Computed values

hexagonal Pd₂Sn₃ (space group P6₃/mmc) (-1.5% (101̄0) biaxial strain) was studied in PBEsol, where its cell volume per atom equals 20.9 Å³ per atom.
orthorhombic CrNiSi (space group Pnma) (up-down-up-down spin configuration) was studied in LDA, where its net spin moment equals 0.00 μB/atom.
Within r2SCAN, Y3Hg4Al2 (space group C2/m) (on the lattice of Y3Zn4Al2) is found to have a mean nearest-neighbor separation of 2.667 Å and a mean distance between the mercury site and the 3 closest atoms of 2.617 Å.
Within r2SCAN, cubic Cd₃GeTe₄ (space group Pm3̄m) is found to have a N(E) within ~0.2 eV of EF of 0.264 states/eV per atom.
tetragonal Hf₃FeIr₂ (space group P4/mmm) (under biaxial strain of +2.4% in the (001) plane, other dimensions fixed) was studied in PBEsol+DMFT, where its largest screened d-shell local moment in the paramagnetic phase equals 1.052 μB, its largest instantaneous d-electron local moment equals 1.907 μB and its quasiparticle mass enhancement equals 2.030.
hexagonal Sc₅Ge₃ (space group P6₃/mcm) (under biaxial strain of +3% in the (0001) plane, other dimensions fixed) was studied in LDA (remark: doubtful: the average over energy may be far from the value at the Fermi level itself, and can even change the other way), where its N(E) within ~0.4 eV of EF equals 0.796 states/eV per atom.
hexagonal Sc₃Sb₂Te (space group P6₃/mmc) was studied in PET-MAD-S 1.6 (machine-learned potential), where its cell volume per atom equals 25.7 Å³ per atom.
Within TASK, Mg5Se4Te (space group I4/m) is found to have a directionally averaged hole effective mass (harmonic mean) of 0.470 m₀.
Within GAM, orthorhombic Sr₅Se₂S₂Te (space group Immm) is found to have an enthalpy of formation of -1.65 eV atom⁻¹.
Within r2SCAN, Mg2Hg2S3Se (space group R3m) is found to have a directionally averaged hole effective mass (harmonic mean) of 0.314 m₀.
monoclinic Pb₈S₅SeTe₂ (space group P2/m) (+3% [001] uniaxial strain) was studied in SOGGA11, where its cell volume per atom equals 28.3 Å³ per atom.
Ruddlesden-Popper Sr₂FeO₄ (↑↑↓↓ spin order) was studied in OFR2 (remark: doubtful), where its relative energy ΔE (FM start = 0) equals 75.11 meV per Fe atom.